Q: What does DFT (PBEsol) give for orthorhombic Ag3Nb5 (Cmm2, No. 35)?
A: The density of states within about 0.2 eV of the Fermi level is 0.791 states/eV per atom.

Task: estimate the DFT (PBEsol) result for orthorhombic NiNa2O2 (Immm, No. 71).
Answer: hole mass (harmonic mean over directions) 3.494 m_e

Q: What does DFT (r2SCAN) give for C14H4S12 (P-1) (-2% biaxial strain in the (001) plane)?
A: The electron effective mass is 2.43 electron masses.

Task: estimate the DFT (r2SCAN) result for Cr2OTeBr2 (Pmmn) (at 1 GPa).
Answer: density of states within about 0.4 eV of the Fermi level 0.362 states/eV per atom, spin polarisation near the Fermi level 80.94 % and largest spin moment on one atom 3.195 μB

Task: estimate the PBEsol+DMFT result for tetragonal CuRu4Sr2Sb3 (P-4m2, No. 115).
Answer: largest lasting moment of a d shell in the paramagnet 0.230 μB, largest instantaneous moment of a d shell 1.435 μB and mass enhancement of the quasiparticles 1.224

Task: estimate the DFT (PBEsol) result for tetragonal Pd6SbTe2 (I4mm, No. 107) (pressure: 5 GPa).
Answer: volume 18 Å³ per atom

Task: estimate the DFT (LDA) result for orthorhombic ordered CaNbSn0.5Ge0.5 (Cmcm, No. 63).
Answer: density of states within about 0.4 eV of the Fermi level 0.658 states/eV per atom

Task: estimate the HSE06+D3(BJ) result for α-As2Te3 (+1.5% [001]/[010] shear strain).
Answer: computed band gap 0.7 eV
Experimentally, unstrained As2Te3 (C2/m) has a band gap of 1.0 eV (298 K).

Q: What does EAM (force field) give for tetragonal AlPtCoTi (P4222, No. 93) (remark: without LO-TO splitting)?
A: The highest zone-center phonon is 328 cm⁻¹.

Q: What does MACE-MPA-0 (machine-learned potential) give for tetragonal Sn7Au2Ca (I4/mmm, No. 139) (remark: without LO-TO splitting)?
A: The highest zone-center phonon is 138 cm⁻¹.

Task: estimate the DFT (PBEsol) result for hexagonal ordered Mg0.875Zn0.125 (P-6m2, No. 187) (uniaxial ε_[1-100] = +1%, ε⊥ = 0).
Answer: mean distance to the nearest neighbour 3.074 Å, shortest distance from Mg to its first shell of neighbours 3.047 Å and longest distance from Mg to its first shell of neighbours 3.212 Å

Q: What does mBEEF give for cubic Laves phase LaAl2 (Fd-3m)?
A: The density of states within about 0.2 eV of the Fermi level is 0.572 states/eV per atom.

Task: estimate the HISS result for monoclinic CsHTe (P21/m, No. 11).
Answer: computed smallest direct gap 3.689 eV and hole mass (harmonic mean over directions) 0.870 m_e

Task: estimate the DFT (LDA) result for orthorhombic Co4Fe5Si3 (Imm2, No. 44).
Answer: density of states within about 0.4 eV of the Fermi level 0.857 states/eV per atom, spin polarisation near the Fermi level -36.07 % and largest spin moment on one atom 2.564 μB

Task: estimate the DFT (PBEsol) result for AlPd3 (Pm-3m).
Answer: volume 14 Å³ per atom

Task: estimate the DFT (PBEsol) result for orthorhombic ordered Sn0.75Ge0.25O2 (C222, No. 21).
Answer: bulk modulus 158 GPa

Task: estimate the SCAN+rVV10 result for cubic NaCs2NF6 (Fm-3m, No. 225) (remark: doubtful).
Answer: hole mass (harmonic mean over directions) 7.260 m_e

Task: estimate the DFT (r2SCAN) result for orthorhombic NbHf2VO8 (Cmm2, No. 35).
Answer: formation energy -3.4 eV per atom

Task: estimate the MACE-MPA-0 (machine-learned potential) result for tetragonal MnPt4Al5 (P4/mmm, No. 123) (remark: without LO-TO splitting).
Answer: highest zone-center phonon 317 cm⁻¹

Task: estimate the hybrid DFT (HSE06) result for tetragonal MnMg7O8 (P4/mmm, No. 123) (-0.5% uniaxial strain parallel to [110]).
Answer: largest spin moment on one atom 4.546 μB and median energy of the optical transitions 14.55 eV

Task: estimate the PBEsol0 result for triclinic ordered Pb2Cu2Te0.5S0.5Se2 (P-1, No. 2) (cell parameters taken from Ba4Cu4TeSSe4).
Answer: computed band gap 1.1 eV

Q: What does MACE-MPA-0 (machine-learned potential) give for Fe3Co (Immm) (+4.5% biaxial strain in the (010) plane)?
A: The energy relative to the unstrained cell is 52.18 meV/atom and the mean in-plane stress, positive in tension is 14.14 GPa.

Task: estimate the EAM (force field) result for hexagonal CuCo5 (P-6m2, No. 187).
Answer: elastic constant C44 59.62 GPa, Poisson's ratio (Hill average) 0.332, longitudinal speed of sound in a polycrystal 5.410 km/s, transverse speed of sound in a polycrystal 2.712 km/s and elastic Debye temperature 404.4 K

Q: What does PET-OMat-S+D3(BJ) (machine-learned potential) give for Ba3ZrTi2O9 (Amm2) (+0.5% biaxial strain in the (001) plane)?
A: The energy relative to the unstrained cell is 0.690 meV/atom and the mean in-plane stress, positive in tension is 1.594 GPa.

Q: What does r²SCAN+D3(BJ) give for monoclinic C2H6Br2SSe (P21/c, No. 14) (pressure: 0.5 GPa)?
A: The lowest optical phonon at the zone centre (negative if imaginary) is 16.54 cm⁻¹.

Q: What does rev-vdW-DF2 give for As4Se2S3 (C2/c) (-1.2% uniaxial strain along [100]) (remark: doubtful)?
A: The extinction coefficient at 589 nm is 1.629.

Q: What does SOGGA give for IrCo3Ni (Imm2) (+2% biaxial strain in the (010) plane)?
A: The magnetic moment is 0.0 μB per atom.

Q: What does v2-sregTM give for RuCrSb2 (Pmc21)?
A: The density of states within about 0.2 eV of the Fermi level is 0.416 states/eV per atom, the spin polarisation near the Fermi level is -33.82 % and the largest spin moment on one atom is 2.842 μB.

Task: estimate the TM result for cubic AuFe4Mo (F-43m, No. 216) ((001) biaxial strain, ε∥ = +2%, ε⊥ = 0) (remark: doubtful).
Answer: density of states within about 0.2 eV of the Fermi level 0.631 states/eV per atom, spin polarisation near the Fermi level 12.21 % and largest spin moment on one atom 1.968 μB

Task: estimate the DFT (r2SCAN) result for MgTiCu4 (F-43m).
Answer: density 6.659 g/cm³, mean distance to the nearest neighbour 2.572 Å, lattice constant a 6.879 Å and mean distance from the Ti site to its 16 nearest neighbours 2.884 Å

Q: What does RS-DDH give for trigonal Zn4CdMgSe6 (P3m1, No. 156)?
A: The computed band gap is 2.1 eV.

Task: estimate the DFT (r2SCAN) result for monoclinic PtSi (C2/m, No. 12).
Answer: bulk modulus 169 GPa